* orthorhombic Pb$_{2}$BiVO$_{6}$ [#36]: r²SCAN heat of formation -1.80 eV per atom
* tetragonal TiBeAs [#129]: r²SCAN heat of formation -0.42 eV per atom
* ThGe2 [I41/amd]: r²SCAN heat of formation -0.55 eV per atom
* O6Pb2RuSc [C2/m]: r²SCAN heat of formation -1.87 eV per atom
* Gd3Ni2 [C2/m]: r²SCAN heat of formation -0.26 eV per atom
* hexagonal BaP$_{2}$N$_{4}$ [#182]: GGA-PBE heat of formation -0.77 eV per atom
* Ba2CoRhN2 [P-3m1]: r2SCAN+rVV10 heat of formation -0.54 eV per atom
* Ir4PtB2 [R-3m]: r²SCAN heat of formation -0.15 eV per atom
* trigonal K$_{5}$NaS$_{3}$ [#156]: HSEsol heat of formation -1.14 eV per atom
* Ra(N3)2 [C2/c]: r²SCAN heat of formation -0.17 eV per atom
* orthorhombic Ca$_{5}$Mn$_{2}$O$_{8}$ [#71]: r2SCAN+U heat of formation -2.85 eV per atom
* Cs2Ti2O5 [R32]: r²SCAN heat of formation -2.87 eV per atom
* orthorhombic Li$_{4}$SiO$_{4}$ [#63]: GGA-PBE heat of formation -2.36 eV per atom [expt.: Li4SiO4 (P21/m): formation enthalpy = -552.5 kcal/mol (298 K)]
* Fe3Sb [P63/mmc]: GGA-PBE heat of formation 0.09 eV per atom
* tetragonal Rb$_{2}$B$_{11}$C [#99]: r²SCAN heat of formation -0.05 eV per atom
* tetragonal BaAgSeF [#129]: r2SCANh heat of formation -2.33 eV per atom
* triclinic Ni$_{2}$(PO$_{4}$)F [#2]: r2SCAN+U heat of formation -1.97 eV per atom
* Co3O2(BO3) [P2/m]: PBE+U heat of formation -1.65 eV per atom
* hexagonal TiMnGe [#189], non-spin-polarized: r²SCAN heat of formation -0.40 eV per atom
* orthorhombic SrBiCuS$_{3}$ [#63]: r2SCAN+rVV10 heat of formation -1.07 eV per atom
* tetragonal MnFeO$_{4}$ [#109]: r2SCAN+U heat of formation -1.54 eV per atom
* monoclinic Ag$_{2}$AuSbTe$_{3}$ [#9]: r2SCAN+rVV10 heat of formation -0.05 eV per atom
* hexagonal Ta$_{3}$Ni$_{3}$SiB$_{2}$ [#189]: r²SCAN heat of formation -0.60 eV per atom
* tetragonal SrBePH [#129]: r²SCAN heat of formation -0.80 eV per atom
* tetragonal KMn$_{4}$AsTe$_{3}$ [#107]: r2SCAN+rVV10 heat of formation -0.63 eV per atom
* Cs2PdBrCl4 [P4/mmm]: HSEsol heat of formation -1.41 eV per atom
* GaAlTe2 [I4/mcm]: r²SCAN heat of formation -0.34 eV per atom
* ferroelectric SnPS$_{3}$: GGA-PBE heat of formation -0.36 eV per atom
* monoclinic LiMgAlH$_{6}$ [#3]: r²SCAN heat of formation -0.25 eV per atom [expt.: LiMgAlH6 (P321): formation enthalpy = -186.4 kJ/mol]
* tetragonal MnFeSn$_{4}$ [#97]: r²SCAN heat of formation 0.07 eV per atom
* orthorhombic KNaAu$_{2}$O$_{4}$ [#47]: r2SCAN+rVV10 heat of formation -0.86 eV per atom
* cubic Sc$_{4}$PtGa$_{12}$ [#229]: r²SCAN heat of formation -0.58 eV per atom